Simulation summary

Formula & Case & Functional & Result \\
\hline
monoclinic Hf$_{0.5}$Zr$_{0.5}$O$_{2}$ (P21/c) alloyed with Y and Ta at 6.25% and 6.25% of the metal sites, respectively & clamped to the polar phase's (001) plane at 0% biaxial strain, in its own lowest orientation, one quasi-random Hf14Zr14Y2Ta2O64 cell & r²SCAN+rVV10 & mean BEC of Y 3.97 e; mean BEC of Hf 5.18 e; mean BEC of Zr 5.27 e; mean BEC of Ta 6.26 e; mean BEC of O -2.61 e \\
monoclinic (P21/c) ZrO2 with Y on 6.25% of the cation sites and compensating vacancies on 1.56% of the O sites, with the dopants filling adjacent cation planes in turn, normal to the polar phase's b axis & stress-free, Zr30Y2O63 cell & r²SCAN+rVV10 & mean BEC of Y 3.93 e; mean BEC of Zr 5.27 e; mean BEC of O -2.63 e \\
P42/nmc tetragonal Hf$_{0.5}$Zr$_{0.5}$O$_{2}$, Y on 12.5% of cation sites, compensating O vacancies on 3.12% of O sites & clamped to the polar phase's (001) plane at -2% biaxial strain, in its own lowest orientation, one quasi-random Hf14Zr14Y4O62 cell & r²SCAN+rVV10 & mean BEC of Y 3.97 e; mean BEC of Hf 5.24 e; mean BEC of Zr 5.35 e; mean BEC of O -2.65 e \\
Y-doped m-HfO$_{2}$ (P21/c), 6.25 cat% Y, with 1.56% compensating O vacancies & clamped to the polar phase's (111) plane at +3% biaxial strain, in its own lowest orientation, one quasi-random Hf30Y2O63 cell & r²SCAN+rVV10 & mean BEC of Y 3.95 e; mean BEC of Hf 5.12 e; mean BEC of O -2.56 e \\